Q: What does ωB97X-D3(BJ) give for gaseous RuHCl (name: chlorohydridoruthenium) (remark: a ground state's spin is unsure)?
A: The Ru Hirshfeld charge is 0.47 e, the H Hirshfeld charge is -0.17 e, the Cl Hirshfeld charge is -0.30 e, the net Hirshfeld spin population at the Ru site is 3.65, the net Hirshfeld spin population at the H site is 0.10 and the net Hirshfeld spin population at the Cl site is 0.26.

Task: estimate the ωB97X-D3(BJ) result for gaseous RuF(CO)4⁺ (singlet, cation of: tetracarbonylfluororuthenium).
Answer: Ru Hirshfeld charge 0.54 e, F Hirshfeld charge -0.28 e, least positive Hirshfeld partial charge among the CO ligands 0.13 e and maximum Hirshfeld ligand charge q_max(CO) 0.22 e

Task: estimate the ωB97X-D3(BJ) result for gaseous RuCl(CO)4 (name: tetracarbonylchlororuthenium).
Answer: Ru Hirshfeld charge 0.27 e, Cl Hirshfeld charge -0.33 e, least positive Hirshfeld partial charge among the CO ligands -0.04 e, maximum Hirshfeld ligand charge q_max(CO) 0.04 e, net Hirshfeld spin population at the Ru site 0.62 and net Hirshfeld spin population at the Cl site 0.08

Q: What does ωB97X-D3(BJ) give for gaseous Ru(CO)(PMe3) (name: carbonyl(trimethylphosphine)ruthenium) (remark: a ground state's spin is unsure)?
A: The Ru Hirshfeld charge is 0.04 e, the charge on the carbonyl ligand from Hirshfeld population analysis is -0.23 e and the Hirshfeld charge on the trimethylphosphine ligand is 0.19 e.

Q: What does ωB97X-D3(BJ) give for gaseous Ru(dmae) (name: (2-dimethylaminoethoxo)ruthenium) (remark: a ground state's spin is unsure)?
A: The Ru Hirshfeld charge is 0.10 e, the Hirshfeld charge on the 2-dimethylaminoethoxo ligand is -0.11 e, the net Hirshfeld spin population at the Ru site is 0.92 and the Hirshfeld spin population on the 2-dimethylaminoethoxo ligand is 0.08.

Task: estimate the ωB97X-D3(BJ) result for gaseous RuMeF (name: fluoro(methyl)ruthenium).
Answer: Ru Hirshfeld charge 0.60 e, Hirshfeld charge of the methyl ligand -0.24 e, F Hirshfeld charge -0.37 e, net Hirshfeld spin population at the Ru site 3.62, CH3 spin population (Hirshfeld) 0.17 and net Hirshfeld spin population at the F site 0.20

Q: What does ωB97X-D3(BJ) give for gaseous Ru(CO)2(PF3)⁻ (doublet, anion of: dicarbonyl(trifluorophosphine)ruthenium)?
A: The Ru Hirshfeld charge is -0.05 e, the Hirshfeld partial charge on each coordinated CO is -0.33 e, the q_Hirshfeld(PF3) is -0.29 e, the net Hirshfeld spin population at the Ru site is 0.62, the ρ_spin per CO ligand (Hirshfeld) is 0.14 and the Hirshfeld spin population on the trifluorophosphine ligand is 0.11.

Task: estimate the ωB97X-D3(BJ) result for gaseous Ru(O2CH)2⁻ (doublet, anion of: bis(formato)ruthenium) (remark: a ground state's spin is unsure).
Answer: Ru Hirshfeld charge 0.05 e, Hirshfeld charge on each formato ligand -0.52 e, net Hirshfeld spin population at the Ru site 0.97 and Hirshfeld spin population on each formato ligand 0.01

Q: What does ωB97X-D3(BJ) give for gaseous Ru(OH)4⁻ (quartet, anion of: tetrahydroxoruthenium)?
A: The Ru Hirshfeld charge is 0.44 e, the Hirshfeld (stockholder) charge on each hydroxo group is -0.36 e, the net Hirshfeld spin population at the Ru site is 2.45 and the Hirshfeld spin population per hydroxo ligand is 0.14.

Q: What does ωB97X-D3(BJ) give for gaseous Ru(dmae)⁺ (triplet, cation of: (2-dimethylaminoethoxo)ruthenium)?
A: The Ru Hirshfeld charge is 0.66 e, the Hirshfeld charge on the 2-dimethylaminoethoxo ligand is 0.34 e, the net Hirshfeld spin population at the Ru site is 1.75 and the Hirshfeld spin population on the 2-dimethylaminoethoxo ligand is 0.25.

Task: estimate the ωB97X-D3(BJ) result for gaseous Ru(O)H (name: hydridooxoruthenium).
Answer: Ru Hirshfeld charge 0.45 e, O Hirshfeld charge -0.34 e, H Hirshfeld charge -0.11 e, net Hirshfeld spin population at the Ru site 2.40, net Hirshfeld spin population at the O site 0.59 and net Hirshfeld spin population at the H site 0.01

Q: What does ωB97X-D3(BJ) give for gaseous RuCl2(CO)2⁺ (doublet, cation of: dicarbonyldichlororuthenium) (remark: a ground state's spin is unsure)?
A: The Ru Hirshfeld charge is 0.63 e, the Hirshfeld charge per Cl atom is -0.03 e, the Hirshfeld partial charge on each coordinated CO is 0.22 e, the net Hirshfeld spin population at the Ru site is 0.47, the Hirshfeld spin population ρ_spin of each Cl is 0.26 and the ρ_spin per CO ligand (Hirshfeld) is 0.00.

Q: What does ωB97X-D3(BJ) give for gaseous RuF2(NH2)⁻ (triplet, anion of: amidodifluororuthenium)?
A: The Ru Hirshfeld charge is 0.15 e, the Hirshfeld charge per F atom is -0.42 e, the Hirshfeld charge on the NH2 ligand is -0.31 e, the net Hirshfeld spin population at the Ru site is 1.71, the Hirshfeld spin population ρ_spin of each F is 0.10 and the spin population of the amido fragment from Hirshfeld analysis is 0.08.

Task: estimate the ωB97X-D3(BJ) result for gaseous RuEt(CO)⁻ (singlet, anion of: carbonyl(ethyl)ruthenium) (remark: a ground state's spin is unsure).
Answer: Ru Hirshfeld charge -0.22 e, net Hirshfeld charge on the Et ligand -0.34 e and charge on the carbonyl ligand from Hirshfeld population analysis -0.44 e

Q: What does ωB97X-D3(BJ) give for gaseous RuH⁺ (quintet, cation of: ruthenium monohydride) (remark: a ground state's spin is unsure)?
A: The Ru Hirshfeld charge is 1.00 e, the H Hirshfeld charge is 0.00 e, the net Hirshfeld spin population at the Ru site is 3.81 and the net Hirshfeld spin population at the H site is 0.18.